Calculated properties

RPBE run on monoclinic ordered Sn0.25Ge0.25Si0.5O2 (Pm, #6) (remark: doubtful: it includes the strain energy of another functional's geometry) finished: excess enthalpy over a mechanical mixture of Pmn21 GeSiO4 and Pmn21 SnSiO4 = 16.72 meV per atom